gamma′-trinickel aluminide [Pm-3m, No. 221] by DFT (r2SCAN) -> calculated energy gap 0.0 eV; vs experimental value: band gap 0 eV (Cu3Au type, a metal, no gap)
HfSn2SiO8 [Cmm2], -2.25% uniaxial strain along [010] by DFT (PBEsol) -> calculated energy gap 2.0 eV